HSE06 predicts that Cu_Si in Ni1 Si2 (space group Fm3̄m) (1 in 32) has a substitutional energy of -0.8 eV.
r2SCAN gives a vanadium substitutional on Cr in Cr1 F2 O2 (space group P2₁/c) (1 in 8) (remark: doubtful: it includes the strain energy of another functional's geometry) a substitutional energy of -0.7 eV.
r2SCAN gives Zn_Al (next to 7 Al, 6 Fe and 1 La) in Al7 Fe5 La1 (space group C2) (1 in 14) (remark: doubtful: it includes the strain energy of another functional's geometry) a substitutional energy of 0.7 eV.
HSE06 gives Pb substituting for Si in Ir3Si (space group I4/mcm) (1 in 8) a substitutional energy of 4.4 eV.
PBEsol predicts that Ir_Mo in D019 MoCo₃ (1 in 6) has a substitutional energy of 0.9 eV.
PET-MAD-S 1.6 (machine-learned potential) gives N_C (site 1 of 3) in C5 Zr6 (space group C2/m) (1 in 15) a substitutional energy of -2.0 eV.
HSE06 gives Zn substituting for Al (site 2 of 2) in InGaAlSb3 (space group Pm) (1 in 4) a substitutional energy of 0.7 eV.
r2SCAN+SOC gives C_Sn in Ge3 Si4 Sn1 (space group C2) (1 in 6) a substitutional energy of 0.6 eV.
LDA predicts that P_Ge in Bi1 Ge1 Te3 (space group P1̄) (1 in 6) (remark: doubtful: it includes the strain energy of another functional's geometry) has a substitutional energy of 0.6 eV.
r2SCAN predicts that Eu_Sr in Ca1 N4 Sr1 (space group C2) (1 in 4) (remark: doubtful: the cells may be in different spin or electronic states, so their differences needn't come from the stated change) has a substitutional energy of -1.0 eV.
PBEsol predicts that N_O (next to 6 Sr) in Ca1 O4 Sr3 (space group Pm3̄m) (1 in 16) has a substitutional energy of 5.7 eV.
MACE-MPA-0 (machine-learned potential) predicts that Cu_Zn in Ba2 Si3 Zn1 (space group Fmmm) (1 in 4) has a substitutional energy of 0.0 eV.